Calculated properties

When iron at the vanadium position (8-fold site) in tetragonal V3Ag2 (space group No. 139) (substitution level 1/15) is calculated with r2SCAN, the lattice constant a is 2.989 Å, the c lattice constant is 16.51 Å, the ⟨dNN⟩ (dopant site, 8-fold coordination) is 2.459 Å and the change in cell volume per atom is -0.970 %.

When a neutral nickel vacancy in rhombohedral Sc2IrNi3 (space group No. 166) (periodic cell with 24 atoms) is calculated with r2SCAN+rVV10, the density of states N(E) averaged over approximately EF ± 0.4 eV is 0.854 states/eV per atom.

We ran LDA on a (110)-oriented monoclinic MgSbSe2Br surface (space group No. 12) (11.3 Å thick film) and found that its IP is 5.94 eV.

We ran HSE06 on a (010)-oriented orthorhombic Pd8Ga2Ge surface (space group No. 71) (10.5 Å thick film) and found that its density of states N(E) averaged over approximately EF ± 0.2 eV is 0.287 states/eV per atom.

We ran PBEsol on aluminum at the iron position in spinel Lu2FeS4 (substitution level 1/4) and found that its density of states N(E) averaged over approximately EF ± 0.4 eV is 0.403 states/eV per atom, its spin polarisation in the vicinity of the Fermi level is -92.52 %, its total spin magnetic moment of the cell is 11.17 μ_B and its maximum spin magnetic moment on a single atom is 3.115 μ_B.

We ran HSEsol on a two-dimensional structure of monoclinic C3N2H4I (space group No. 12) (2-layer-thick film) and found that its electron band mass is 4.85 m0.

We ran PBEsol on a (100)-oriented tetragonal Hf4CN surface (space group No. 109) (3.8 Å thick film) and found that its E_vac − EF is 3.83 eV.

When a (111) film of Y2Ni6B (about 9 Å thick (on the ordered crystal's own axes), with La for the outermost Y) is calculated with LDA, the E_vac − EF is 3.18 eV.

We ran PBEsol on tetragonal RbLiTe (space group No. 129) and found that its second-order elastic constant C44 is 8.79 GPa, its isotropic Poisson ratio (VRH) is 0.257, its polycrystalline longitudinal sound velocity is 2.987 km s⁻¹, its transverse acoustic velocity vT in polycrystalline form is 1.708 km s⁻¹ and its ΘD (elastic) is 179.3 K.

When a neutral nitrogen vacancy in orthorhombic HfZrN2 (space group No. 59) (periodic cell with 32 atoms) is calculated with HSE06, the density of states N(E) averaged over approximately EF ± 0.4 eV is 0.246 states/eV per atom.

We ran PBEsol on monoclinic Co6NiCu5 (space group No. 6) and found that its density of states N(E) averaged over approximately EF ± 0.4 eV is 1.029 states/eV per atom, its spin polarisation in the vicinity of the Fermi level is -65.13 % and its maximum spin magnetic moment on a single atom is 1.667 μ_B.

We ran r2SCAN on a neutral tin antisite on the potassium site in cubic K2TaSnO6 (space group No. 225) (30-site supercell, all Δμ = 0 relative to the elemental phases) and found that its energy of formation is -2.42 eV.

When a sheet of W3MoS8 (space group Pm) (1 layer) is calculated with rev-vdW-DF2, the energy of cleavage is 0.37 J m⁻².

When trigonal Ta2MoCo9 (space group No. 164) is calculated with MACE-MPA-0 (machine-learned potential), the B0 is 229 GPa.

We ran r2SCAN on vanadium at the chromium position in tetragonal Sc2CrIr5B2 (space group No. 127) (substitution level 1/4) and found that its lattice constant a is 9.353 Å, its c lattice constant is 3.066 Å, its ⟨dNN⟩ (dopant site, 8-fold coordination) is 2.605 Å and its change in cell volume per atom is 0.073 %.

We ran WC on a neutral platinum vacancy (site 2 of 3) in orthorhombic Pt5Sn (space group No. 65) (periodic cell with 36 atoms) and found that its density of states N(E) averaged over approximately EF ± 0.4 eV is 0.787 states/eV per atom.